Crystal  Space group  Theory  Calculated energy gap [eV]
CaZnF4  Cmc21  HSE06  6.88